{"formula": "WRu2Al(110) surface", "sg": "Fm-3m", "case": "6.4 Å thin film", "xc": "BLYP", "near-Fermi-level density of states (DOS, window half-width ≈ 0.2 eV) [states/eV per atom]": 0.595}
{"formula": "BaSrAu4(100) surface", "sg": "Immm", "case": "7.1 Å thin film", "xc": "BEEF-vdW", "near-Fermi-level density of states (DOS, window half-width ≈ 0.2 eV) [states/eV per atom]": 0.315}
{"formula": "Zr4InGeN2(11-20) surface", "sg": "P-6m2", "case": "6.5 Å thin film", "xc": "r²SCAN", "near-Fermi-level density of states (DOS, window half-width ≈ 0.2 eV) [states/eV per atom]": 0.521}
{"formula": "CrSnO4", "sg": "I-4m2", "case": "(100) surface, 5.7 Å film", "xc": "BEEF-vdW", "near-Fermi-level density of states (DOS, window half-width ≈ 0.2 eV) [states/eV per atom]": 0.314, "spin polarization near EF [%]": 100, "maximum spin magnetic moment on a single atom [μ_B]": 2.249}